Calculated properties

rhombohedral germanium(II) sulfide (GeS) (R3m), under biaxial strain of -1.5% in the (0001) plane
functional: LDA
strain energy: 3.445 meV per atom
average in-plane normal stress (+ tensile, − compressive): -1.913 GPa

BaSnF4 (No. 129), +3% uniaxial strain along [110], other dimensions held
functional: PET-OMat-S+D3(BJ) (machine-learned potential)
strain energy: 2.887 meV per atom
applied uniaxial stress (σ > 0 for tension): 1.712 GPa

trigonal magnesium orthogermanate (Mg$_{2}$GeO$_{4}$) (P$\bar{3}$m1), -0.8% [11$\bar{2}$0] uniaxial strain
functional: PET-MAD-S 1.6+D3(BJ) (machine-learned potential)
strain energy: 0.358 meV per atom
applied uniaxial stress (σ > 0 for tension): -1.317 GPa

GeSiO4 (Cmmm), +0.5% uniaxial strain along [100]
functional: PBE
strain energy: 0.220 meV per atom
applied uniaxial stress (σ > 0 for tension): 2.147 GPa

rhombohedral Hf$_{2}$TiNbN$_{4}$ (R3m), under biaxial strain of -1% in the (0001) plane
functional: PET-OMAD-S (machine-learned potential)
strain energy: 2.487 meV per atom
average in-plane normal stress (+ tensile, − compressive): -3.781 GPa

orthorhombic KBSi$_{2}$O$_{6}$ (P2$_{1}$2$_{1}$2$_{1}$), +3% [001] uniaxial strain
functional: r2SCAN
strain energy: 5.089 meV per atom
applied uniaxial stress (σ > 0 for tension): 4.499 GPa

rhombohedral SbNi$_{2}$AlO$_{6}$ (R3), under biaxial strain of -1% in the (0001) plane
functional: PET-OMat-S (machine-learned potential)
strain energy: 2.425 meV per atom
average in-plane normal stress (+ tensile, − compressive): -3.682 GPa

Ti8Al4CN3 (P-3m1), +2% biaxial strain in the (0001) plane
functional: CHGNet 0.3.0 (machine-learned potential)
strain energy: 5.919 meV per atom
average in-plane normal stress (+ tensile, − compressive): 3.561 GPa

monoclinic MgCdZn$_{2}$O$_{4}$ (Pm), (001) biaxial strain, ε$_{∥}$ = +1.6%, ε$_{⊥}$ = 0
functional: SevenNet-l3i5 (machine-learned potential)
strain energy: 5.073 meV per atom
average in-plane normal stress (+ tensile, − compressive): 3.693 GPa

trigonal Te (P3221), -4.5% uniaxial strain along [1-100]
functional: PET-OMat-S+D3(BJ) (machine-learned potential)
strain energy: 1.189 meV per atom
applied uniaxial stress (σ > 0 for tension): -0.194 GPa

monoclinic Bi$_{4}$AsO$_{4}$I (C2/m), +0.75% [100] uniaxial strain
functional: PBEsol
strain energy: 0.314 meV per atom
applied uniaxial stress (σ > 0 for tension): 0.685 GPa

trigonal MgCdPI (P3m1), under biaxial strain of +1% in the (0001) plane
functional: LDA
strain energy: 1.861 meV per atom
average in-plane normal stress (+ tensile, − compressive): 1.053 GPa

rhombohedral SnGeSe$_{2}$ (R$\bar{3}$m), (11$\bar{2}$0) biaxial strain, ε$_{∥}$ = +3%, ε$_{⊥}$ = 0
functional: PBE
strain energy: 16.31 meV per atom
average in-plane normal stress (+ tensile, − compressive): 3.358 GPa

tetragonal Ba$_{2}$TiSnO$_{6}$ (P4/mmm), -1.2% [001] uniaxial strain
functional: r2SCAN
strain energy: 1.694 meV per atom
applied uniaxial stress (σ > 0 for tension): -3.130 GPa

CdZnSeTe (P3m1), +1% biaxial strain in the (0001) plane
functional: Stillinger-Weber (force field)
strain energy: 1.662 meV per atom
average in-plane normal stress (+ tensile, − compressive): 0.947 GPa

tetragonal LaAgTa$_{2}$O$_{7}$ (I$\bar{4}$m2), -2% [110] uniaxial strain
functional: PET-OMat-S (machine-learned potential)
strain energy: 2.751 meV per atom
applied uniaxial stress (σ > 0 for tension): -2.913 GPa

19H-carborundum, under biaxial strain of -1.5% in the (0001) plane
functional: non-SCC DFTB (tight binding)
strain energy: 8.635 meV per atom
average in-plane normal stress (+ tensile, − compressive): -9.183 GPa

orthorhombic GeSi$_{3}$O$_{8}$ (Immm), under biaxial strain of +0.75% in the (001) plane
functional: MACE-MPA-0 (machine-learned potential)
strain energy: 2.244 meV per atom
average in-plane normal stress (+ tensile, − compressive): 5.545 GPa

Ta3NbO10 (Amm2), +1% uniaxial strain along [100]
functional: CHGNet 0.3.0 (machine-learned potential)
strain energy: 0.754 meV per atom
applied uniaxial stress (σ > 0 for tension): 1.351 GPa

monoclinic Sn$_{4}$S$_{5}$SeTe$_{2}$ (Cm), under biaxial strain of +3% in the (010) plane
functional: PBE
strain energy: 6.315 meV per atom
average in-plane normal stress (+ tensile, − compressive): 1.076 GPa

rhombohedral Sn$_{3}$Ge$_{3}$N$_{8}$ (R$\bar{3}$m), under biaxial strain of +1.5% in the (0001) plane
functional: PBEsol
strain energy: 7.014 meV per atom
average in-plane normal stress (+ tensile, − compressive): 6.538 GPa

rhombohedral ScInB$_{2}$O$_{6}$ (R$\bar{3}$), +2.4% [1$\bar{1}$00] uniaxial strain, lateral dimensions fixed
functional: PBEsol
strain energy: 5.406 meV per atom
applied uniaxial stress (σ > 0 for tension): 7.424 GPa

tetragonal Hf$_{2}$SiN$_{4}$ (I$\bar{4}$2d), under biaxial strain of +2.4% in the (001) plane
functional: PBE
remark: doubtful
strain energy: 15.56 meV per atom

orthorhombic Fe$_{2}$PtNi$_{5}$ (Pmm2), +1% [001] uniaxial strain
functional: PET-OMat-S (machine-learned potential)
strain energy: 0.553 meV per atom
applied uniaxial stress (σ > 0 for tension): 1.528 GPa

tetragonal PbSrTa$_{2}$O$_{6}$ (P4/mmm), (110) biaxial strain, ε$_{∥}$ = +1.5%, ε$_{⊥}$ = 0
functional: r2SCAN
remark: doubtful
strain energy: 7.923 meV per atom

trigonal Sn$_{5}$S$_{3}$Se$_{7}$ (P3m1), under biaxial strain of -1.5% in the (0001) plane
functional: rev-vdW-DF2
strain energy: 4.410 meV per atom
average in-plane normal stress (+ tensile, − compressive): -1.879 GPa

hexagonal silicon dioxide (SiO$_{2}$) (P6$_{2}$22), (10$\bar{1}$0) biaxial strain, ε$_{∥}$ = +2%, ε$_{⊥}$ = 0
functional: BKS (force field)
strain energy: 13.08 meV per atom
average in-plane normal stress (+ tensile, − compressive): 7.360 GPa

monoclinic SiGe (Cm), under biaxial strain of -0.8% in the (001) plane
functional: Tersoff (force field)
strain energy: 1.718 meV per atom
average in-plane normal stress (+ tensile, − compressive): -1.638 GPa

rhombohedral MgCdSn$_{2}$O$_{6}$ (R3), +3% [0001] uniaxial strain
functional: PET-OMAD-S+D3(BJ) (machine-learned potential)
strain energy: 4.909 meV per atom
applied uniaxial stress (σ > 0 for tension): 4.447 GPa

tetragonal tin(II) fluoride (SnF$_{2}$) (P4$_{1}$2$_{1}$2), (110) biaxial strain, ε$_{∥}$ = +2%, ε$_{⊥}$ = 0
functional: r2SCAN
remark: doubtful: it includes the strain energy of another functional's geometry
strain energy: 4.777 meV per atom

gamma-gallium(II) selenide, (0001) biaxial strain, ε$_{∥}$ = +2.4%, ε$_{⊥}$ = 0
functional: rev-vdW-DF2
strain energy: 8.970 meV per atom
average in-plane normal stress (+ tensile, − compressive): 2.425 GPa

platinum ditelluride (PtTe$_{2}$), freestanding sheet, +1% in-plane biaxial strain
functional: revPBE
strain energy: 2.089 meV per atom
average in-plane stress (tensile positive): 0.786 N/m